Simulation summary

Within GGA-PBEsol, a single Al adatom on Al(111) with Co in a quarter of its top layer (remark: not checked against measurements; a lower route may have been missed; the adatom is partly embedded, or the surface buckles under it; the clean slab's structure differs between functionals; the added element's arrangement is assumed) is found to have a barrier for replacement of a surface-layer atom by the adatom (exchange process) of 1.218 eV.
Within RPBE, a single adatom of Ru on Cu(100) with one quarter of its top-layer sites taken by Sb (remark: not checked against measurements; the search for paths was incomplete; a lower route may have been missed; the adatom is metastable, as it's lower once it enters or rearranges the surface; it may sink or react before it hops; the added element's arrangement is assumed) is found to have a barrier for replacement of a surface-layer atom by the adatom (exchange process) of 0.102 eV.
Within GGA-PBEsol, a single Pt adatom on Mo(100) (remark: the same calculation in r2SCAN+rVV10 missed its lab check on barriers; a lower route may have been missed; probably depends on the cell's size) is found to have a barrier for replacement of a surface-layer atom by the adatom (exchange process) of 0.919 eV.